Computed values

We ran DFT (r2SCAN) on Sc₂Co₃Ir (0001) (R3̄m) (terminated by half a plane of Sc, with Ir beneath) and found that its work function φ is 3.85 eV.